Computed values

Compound	Case	Functional	Remark	Result
In-Ga-O in the amorphous phase (In:Ga at. ratio 2:1)	O atom (bonded to 4 In at 2.07 to 2.44 Å), defect-free, quenched sample 8	r2SCAN with semicore states	such values missed their lab check; a learned potential made the glass	C_Q (e²qQ/h) of ¹⁷O -0.81 MHz
amorphous indium gallium zinc oxide with an atomic ratio of In:Ga:Zn = 2:1:3	O atom (bonded to 2 In and 2 Zn; 2.86 Å from the defect) at an O vacancy (charge +2; the missing O was bonded to 2 In and 1 Zn; nearest metals Zn at 2.4 Å, Zn at 2.6 Å, In at 2.7 Å, In at 3.0 Å and In at 3.1 Å)	DFT (r2SCAN)	such values missed their lab check; a learned potential made the glass	C_Q (e²qQ/h) of ¹⁷O 3.46 MHz; quadrupolar asymmetry parameter ηQ 0.19
In-Zn-O in the amorphous phase (In:Zn at. ratio 5:1)	O atom (bonded to 3 In and 1 Zn; 3.01 Å from the defect) at an O vacancy (charge +2; the missing O was bonded to 2 In and 1 Zn; nearest metals Zn at 2.3 Å, In at 2.5 Å, In at 2.9 Å, Zn at 3.2 Å and In at 3.2 Å)	DFT (r2SCAN)	such values missed their lab check; a learned potential made the glass	C_Q (e²qQ/h) of ¹⁷O 1.57 MHz; quadrupolar asymmetry parameter ηQ 0.70
amorphous In-Ga-Zn oxide (In:Ga:Zn = 2:3:1)	O atom (bonded to 1 In and 2 Ga at 1.84 to 2.07 Å), defect-free, quenched sample 7	LAK on r2SCAN geometries	such values missed their lab check; a learned potential made the glass	C_Q (e²qQ/h) of ¹⁷O 5.30 MHz
amorphous indium gallium zinc oxide with an atomic ratio of In:Ga:Zn = 1:1:2	O atom (bonded to 3 In and 1 Zn; 2.87 Å from the defect) at interstitial H (charge +1; as a hydroxyl; nearest metals Zn at 2.4 Å, In at 2.6 Å, In at 2.7 Å, Zn at 2.9 Å and Zn at 3.0 Å)	LAK on r2SCAN geometries	such values missed their lab check; a learned potential made the glass	C_Q (e²qQ/h) of ¹⁷O -2.06 MHz
amorphous indium gallium zinc oxide with an atomic ratio of In:Ga:Zn = 1:3:2	O atom (bonded to 1 In and 2 Ga; 3.78 Å from the defect) at interstitial H (charge -1; as H on metal; nearest metals In at 1.9 Å, Ga at 1.9 Å, Zn at 2.0 Å, Ga at 3.1 Å and Ga at 3.3 Å)	LAK on r2SCAN geometries	such values missed their lab check; a learned potential made the glass; usually not the lowest form at this charge	C_Q (e²qQ/h) of ¹⁷O 4.99 MHz
Ga-Zn-O in the amorphous phase (Ga:Zn at. ratio 2:1)	O atom (bonded to 2 Ga and 1 Zn; 2.61 Å from the defect) at interstitial H (charge -1; as H on metal; nearest metals Ga at 1.6 Å, Zn at 2.1 Å, Ga at 2.3 Å, Ga at 2.9 Å and Ga at 3.1 Å)	HSE06 on r2SCAN geometries	such values missed their lab check; a learned potential made the glass; usually not the lowest form at this charge; includes a lasting rearrangement of the glass	C_Q (e²qQ/h) of ¹⁷O 3.05 MHz
amorphous indium gallium zinc oxide with an atomic ratio of In:Ga:Zn = 3:2:1	O atom (bonded to 1 In, 1 Ga and 2 Zn; 2.70 Å from the defect) at an O vacancy (charge +2; the missing O was bonded to 1 In, 2 Ga and 1 Zn; nearest metals In at 2.3 Å, Ga at 2.3 Å, Ga at 2.4 Å, Zn at 2.9 Å and Ga at 3.0 Å)	LAK on r2SCAN geometries	such values missed their lab check; a learned potential made the glass	C_Q (e²qQ/h) of ¹⁷O 2.50 MHz
amorphous In-Ga-Zn oxide (In:Ga:Zn = 1:1:4)	O atom (bonded to 2 In and 2 Zn; 3.00 Å from the defect) (the lower in coupling of 2 such) at an O vacancy holding one H (charge +1; as H on metal; the missing O was bonded to 2 In and 2 Zn; nearest metals In at 1.9 Å, Zn at 2.0 Å, Zn at 2.2 Å, In at 3.0 Å and Ga at 3.0 Å)	HSE06 on r2SCAN geometries	such values missed their lab check; a learned potential made the glass	C_Q (e²qQ/h) of ¹⁷O -4.22 MHz
In-Zn-O in the amorphous phase (In:Zn at. ratio 2:1)	O atom (bonded to 4 In; to 3 In without the defect; 2.58 Å from the defect) at an O vacancy holding two H (charge 0; as two H on metals; the missing O was bonded to 3 In and 1 Zn; nearest metals In at 2.0 Å, In at 2.1 Å, In at 2.4 Å, Zn at 2.7 Å and In at 3.3 Å)	HSE06 on r2SCAN geometries	such values missed their lab check; a learned potential made the glass	C_Q (e²qQ/h) of ¹⁷O 2.62 MHz
amorphous indium gallium zinc oxide with an atomic ratio of In:Ga:Zn = 3:1:1	O atom (bonded to 2 In and 3 Zn at 2.06 to 2.49 Å), defect-free, quenched sample 8	r2SCAN with semicore states	such values missed their lab check; a learned potential made the glass	C_Q (e²qQ/h) of ¹⁷O -2.15 MHz
In-Ga-O in the amorphous phase (In:Ga at. ratio 1:2)	O atom (bonded to 3 Ga at 1.86 to 1.97 Å), defect-free, quenched sample 3	r2SCAN with semicore states	such values missed their lab check; a learned potential made the glass	C_Q (e²qQ/h) of ¹⁷O 6.14 MHz
amorphous Ga2O3	O atom (bonded to 3 Ga at 1.80 to 1.99 Å), defect-free, quenched sample 7	r2SCAN with semicore states	such values missed their lab check; a learned potential made the glass	C_Q (e²qQ/h) of ¹⁷O 3.87 MHz
In-Ga-O in the amorphous phase (In:Ga at. ratio 1:5)	O atom (bonded to 1 In and 2 Ga; 3.06 Å from the defect) at an O vacancy (charge 0; the missing O was bonded to 3 Ga; nearest metals Ga at 1.9 Å, Ga at 2.2 Å, Ga at 2.4 Å, Ga at 2.6 Å and Ga at 3.9 Å)	HSE06 on r2SCAN geometries	such values missed their lab check; a learned potential made the glass; the sign means little, as η is near 1	C_Q (e²qQ/h) of ¹⁷O -5.00 MHz
In-Zn-O in the amorphous phase (In:Zn at. ratio 1:2)	O atom (bonded to 1 In and 3 Zn at 1.94 to 2.24 Å), defect-free, quenched sample 6	LAK on r2SCAN geometries	such values missed their lab check; a learned potential made the glass	C_Q (e²qQ/h) of ¹⁷O 3.62 MHz
amorphous indium gallium zinc oxide with an atomic ratio of In:Ga:Zn = 4:1:1	O atom (bonded to 2 In and 1 Ga; 3.76 Å from the defect) at an O vacancy holding two H (charge 0; as two H on metals; the missing O was bonded to 3 In and 1 Zn; nearest metals In at 2.2 Å, Zn at 2.2 Å, In at 2.3 Å, In at 2.5 Å and Ga at 3.2 Å)	LAK on r2SCAN geometries	such values missed their lab check; a learned potential made the glass	C_Q (e²qQ/h) of ¹⁷O 4.95 MHz